{"formula": "CCCCC adsorbed on Si-terminated tetragonal WSi2(112)", "xc": "rev-vdW-DF2", "remark": "this method missed its lab check; the surface itself rearranges", "formation energy (against CH4(g) and H2(g)) [eV]": 8.39}
{"formula": "reaction Sc(acac)3(g) + 3 [Al(N(CH3)2)3]2(g) → Al3Sc(s) + 3 Al(N(CH3)2)2(acac)(g) + 12 CH3NCH2(g) + 6 H2(g)", "case": "acac: acetylacetonate", "xc": "ωB97M(2) with measured sublimation enthalpies and rev-vdW-DF2's formation energy of the solid", "remark": "the same calculation in ωB97M-V missed its lab check", "reaction enthalpy at 298 K [eV]": 21.51}
{"formula": "gaseous Mo(NtBu)(NH2)", "case": "name: amido(tert-butylimido)molybdenum", "xc": "ωB97X-D3(BJ)", "shortest Mo-N distance (center to ligand) [Å]": 1.726, "longest Mo-N distance (center to ligand) [Å]": 1.992, "N-Mo-N angle [degrees]": 142}
{"formula": "the reaction NO* → N* + O* on Si-terminated C49-TiSi2(021) (axes a < c < b)", "xc": "rev-vdW-DF2", "remark": "the surface itself rearranges", "N-O distance in the transition state (breaking bond) [Å]": 1.69, "magnitude of the transition state's imaginary frequency (rigid slab) [cm-1]": 472, "net Bader charge on the adsorbate in the transition state [e]": -2.29, "zero-point correction to the forward barrier [eV]": -0.04}
{"formula": "the aqueous cleavage of the Si-O bond of Si(OSiH3)(OH)2-OH (a cluster model of SiO2) by F⁻", "case": "3 further explicit waters, etchant at 1 mol/L, associative path", "xc": "ωB97M-V/C-PCM//B3LYP-D4", "remark": "this method missed its lab check; the change with temperature is unreliable", "log10 of the Eyring rate per bond in s⁻¹ (80 °C, 1 mol/L of etchant)": 1.1}
{"formula": "AlAs", "case": "O atom occupying an As lattice site, charge -1, atom: O with 3 Al at 1.84 to 1.98 Å, part of the defect", "xc": "PBEsol ΔSCF on r²SCAN geometries", "remark": "such values missed their lab check", "core-level O 1s binding-energy shift (relative to O on As's site at charge +1) [eV]": -1.17}
{"formula": "TiAl3", "sg": "I4/mmm", "case": "Co migration by the vacancy mechanism, on Al's site, paired with a vacancy of Al", "xc": "optB86b-vdW on r²SCAN geometries", "magnetic moment of Co (at the transition state) [μB]": 0.93}
{"formula": "*NHN → *NH + *N over Mo(111)", "xc": "RPBE//rev-vdW-DF2", "activation barrier from the adsorbed reactant [eV]": 0.10}
{"formula": "clean Cu(111) vs. amorphous HfO2 with 6.7 OH/nm²", "case": "initial uptake of HfCl4 after the inhibitor bis(dimethylamino)dimethylsilane (100 Pa; a full layer wherever it stays), P_prec = 10 Pa", "xc": "transition-state theory on r²SCAN+rVV10 (no better than guessing on published processes)", "remark": "this method missed its lab check on sticking probabilities; first steps on ideal surfaces, not a film's selectivity; one patch of a glass that a learned potential made; the limits are for a further step that takes 1 s or no time; this approach missed its lab check on selectivity; uptake on HfO2 may be too high", "lower limit of log10 of the uptake rate on Cu(111) over that on HfO2 (150 °C)": -3.0, "lower limit of log10 of the uptake rate on Cu(111) over that on HfO2 (250 °C)": -5.5, "lower limit of log10 of the uptake rate on Cu(111) over that on HfO2 (350 °C)": -7.1, "upper limit of log10 of the uptake rate on Cu(111) over that on HfO2 (150 °C)": 0.0, "upper limit of log10 of the uptake rate on Cu(111) over that on HfO2 (250 °C)": 0.0, "upper limit of log10 of the uptake rate on Cu(111) over that on HfO2 (350 °C)": 0.1}
{"formula": "δ-YH2", "sg": "Fm-3m, No. 225", "case": "cell and coordinates from the r²SCAN meta-GGA", "xc": "HSE06 + Boltzmann transport with a constant mean free path", "remark": "not checked against measurements", "transverse orbital magnetoresistance Δρ/ρ (averaged over three axes, with field times mean free path at 100 T nm) [%]": 0.063, "transverse orbital magnetoresistance Δρ/ρ (averaged over three axes, with field times mean free path at 1000 T nm) [%]": 5.4, "longitudinal orbital magnetoresistance Δρ/ρ (averaged over three axes, with field times mean free path at 100 T nm) [%]": 0.056, "longitudinal orbital magnetoresistance Δρ/ρ (averaged over three axes, with field times mean free path at 1000 T nm) [%]": 4.6}
{"formula": "gaseous Co(SiH3)(CO)2", "case": "name: dicarbonyl(silyl)cobalt", "xc": "ωB97M-V//ωB97X-D3(BJ)", "remark": "a ground state's spin is unsure; spin-contaminated", "Si 3p share of the orbital emptied by vertical ionization [%]": 45, "Co 4s share of the orbital emptied by vertical ionization [%]": 11, "Co 3d share of the orbital emptied by vertical ionization [%]": 8, "C 2p share of the orbital emptied by vertical ionization [%]": 7, "H 1s share of the orbital emptied by vertical ionization [%]": 6, "C 2s share of the orbital emptied by vertical ionization [%]": 6}
{"formula": "(001)-oriented ferroelectric KNbO3 film (P4mm) sandwiched between short-circuited rhodium-terminated RhAl(001) electrodes", "case": "film: 17 cation layers, termination: KO, electrodes: RhAl (CsCl prototype) strained to the film, model: abrupt single-domain", "xc": "r²SCAN+rVV10", "remark": "not checked against measurements; the electrode is strained by up to 5.6%; carriers spilled into the film in r2SCAN+rVV10, so barriers and fields reflect a pinned band edge, not the interface", "out-of-plane electric field in the film (negative if it opposes the polarization) [MV/cm]": -2.9}
{"formula": "the aqueous oxidation of the Ge-Si bond of Ge(SiH3)(OH)2-SiH3 (a cluster model of SiGe) by HO2⁻", "case": "1 further explicit water, etchant at 1 mol/L, an alternative to the lowest path found, multistep oxidation", "xc": "r²SCAN-D4/SMD//B3LYP-D4", "remark": "this method missed its lab check; rough, as a constrained structure stands in for a saddle; with so few waters the separated reactants lie too high, so the etchant seems too reactive; ωB97M-V's barriers for Ge and SiGe are far above those from measured etch rates", "Gibbs energy barrier at 25 °C (largest rise from the reactants or any minimum reached first) [kJ/mol]": 20.4}
{"formula": "the gas-phase abstraction ScCl3 + H → ScCl2 + HCl", "xc": "ωB97X-D3(BJ)", "reaction entropy at 298 K and 1 bar [J/(mol K)]": 30.2, "zero-point contribution to the reaction enthalpy [kJ/mol]": 13.4}
{"formula": "reaction GaCl(OH)2(g) + e⁻ → GaCl(OH)⁺(g) + OH(g) + 2e⁻", "xc": "B2GP-PLYP-D3(BJ)//ωB97X-D3(BJ)", "remark": "not checked against measurements", "thermochemical threshold energy at 0 K [eV]": 12.23}
{"formula": "gas-phase ligand exchange Ti(N(CH3)2)4 + BH3 → TiH(N(CH3)2)3 + BH2N(CH3)2", "xc": "PW6B95-D3(BJ)//ωB97X-D3(BJ)", "remark": "not checked against measurements", "reaction enthalpy at 298 K [kJ/mol]": -77.5}
{"formula": "gaseous disilazane", "case": "Si atom (bonded to 3 H and N; one of 2 alike), gas phase, single molecule", "xc": "r²SCAN+rVV10", "shortest bond length Si-H [Å]": 1.48, "longest bond length Si-H [Å]": 1.49, "bond length Si-N [Å]": 1.72}
{"formula": "amorphous In-Ga-Zn-O (In:Ga:Zn = 1:3:2)", "case": "Ga atom (bonded to 5 O; 2.60 Å from the defect) at interstitial H (charge +1; as a hydroxyl; nearest metals Ga at 2.5 Å, Ga at 2.6 Å, In at 2.9 Å, In at 3.3 Å and Zn at 3.5 Å)", "xc": "r²SCAN", "remark": "such values missed their lab check; a learned potential made the glass", "quadrupole coupling C_Q of ⁷¹Ga [MHz]": 16.5, "field-gradient asymmetry η": 0.73}
{"formula": "Si(CH3)(OH)2–NHSiH3 + H2O (aqueous Si–N cleavage assisted by H3PO4, SiCN cluster model)", "case": "3 additional explicit H₂O, etchant at 1 mol L⁻¹, associative reaction path", "xc": "LC-ωPBE-D3(BJ)/SMD//B3LYP-D4", "remark": "this method missed its lab check; ωB97M-V's Si-N barriers are far below those from measured etch rates", "Gibbs energy barrier at 25 °C (largest rise from the reactants or any minimum reached first) [kJ/mol]": 44.9, "log10 of the Eyring rate per bond in s⁻¹ (25 °C, 1 mol/L of etchant)": 4.9}
{"formula": "amorphous In-Ga-Zn oxide (In:Ga:Zn = 1:2:1)", "case": "14 O atoms (those within 4 Å of the defect) at an O vacancy (charge +2; the missing O was bonded to 1 In and 2 Ga; nearest metals In at 1.8 Å, Ga at 1.9 Å, Ga at 2.2 Å, Ga at 3.5 Å and Zn at 3.7 Å)", "xc": "r²SCAN", "remark": "not checked against measurements; a learned potential made the glass; includes a lasting rearrangement of the glass; without the cell's charged background, about 0.2 eV higher per unit of positive charge", "mean initial-state O 1s binding-energy shift (relative to the same atoms without the defect) [eV]": -0.02}
{"formula": "fluorite-type PtAl2", "sg": "Fm-3m", "xc": "RPBE", "remark": "not checked against measurements", "Fermi surface area summed over both spins [Å⁻²]": 36.3, "mean Fermi velocity [×10⁵ m/s]": 10.6, "density of states at the Fermi level [states/(eV atom)]": 0.403}
{"formula": "*CH2 → *CH + *H over Ir(111)", "xc": "harmonic transition-state theory on optB88-vdW//rev-vdW-DF2", "remark": "the same calculation in rev-vdW-DF2 missed its lab check on barriers; the saddle is mainly another motion than the bond's breaking", "log10 of the forward rate constant in s⁻¹ (200 °C)": 11.9, "log10 of the forward rate constant in s⁻¹ (300 °C)": 12.0, "log10 of the forward rate constant in s⁻¹ (400 °C)": 12.1, "log10 of the backward rate constant in s⁻¹ (300 °C, per site at unit coverages)": 5.5}
{"formula": "zinc-blende GaAs", "sg": "F-43m", "case": "Ti migration by the vacancy mechanism, path: the lowest for long-range travel, on Ga's site, paired with a vacancy of Ga, charge -2", "xc": "HSE06", "migration barrier [eV]": 1.86}
{"formula": "InGaZnO4 (R3m) with Ge on 11.1% of the In sites (1.4×10²¹ cm⁻³)", "case": "crystal with Ga and Zn in separate layers, periodic array of neutral dopants, at the undoped r2SCAN lattice, no spin-orbit coupling", "xc": "LAK on r²SCAN geometries", "remark": "not checked against measurements", "Fermi level above the conduction band edge [eV]": 1.311}